PBE0 gives C15 Ru2La (Fd-3m) a μ_spin(La) of 0.00 μB and a μ_spin(Ru) of 0.00 μB. PBE+D3 predicts that La5Ge3 (lanthanum germanide) (P6_3/mcm) has a μ_spin(La) of 0.00 μB. optB88-vdW gives La5Si3 (lanthanum silicide) (I4/mcm) a μ_spin(La) of 0.00 μB. HSEsol gives dhcp La (P63/mmc) a μ_spin(La) of 0.00 μB.